DFT results

Crystal, Symmetry, Theory, Remark, Result
WC-type VN, P-6m2, GGA-PBE, doubtful, electronic density of states near the Fermi level (within about 0.2 eV) 0.148 states/eV per atom
WHfCN, P4/mmm, revPBE, -, electronic density of states near the Fermi level (within about 0.2 eV) 0.494 states/eV per atom; ⟨v_F⟩ 6.420 10⁵ m/s